Calculated properties

## Sn(100) on Sr-ended SrZrO3(101) (orthorhombic perovskite structure)
r2SCAN+rVV10 results
interface spacing: 2.81 Å

## N in place of Ge or Si at the interface of Ti5Si3(0001) on Si0.5Ge0.5(111), 1.88×10¹⁴ per cm²
r²SCAN results
remark: another sort of site lies lower; a lone dopant may differ; an idealized interface; this method failed its lab check
electron barrier height: 0.39 eV
Φ$_{Bp}$: 0.21 eV

## Fm-3m VN(100) on P63/mmc Al5C3N(0001)
r2SCAN+rVV10 results
d$_{min}$ (film–substrate): 2.01 Å
potential step due to the interface dipole: 0.35 eV

## P63/mmc PdTe(10-10) on P42/mnm Bi2MgO6(110)
r2SCAN+rVV10 with HSE06 band edges results
remark: this method failed a lab check: a barrier's change between two metals on one substrate
electron injection barrier: -0.90 eV
hole injection barrier: 1.96 eV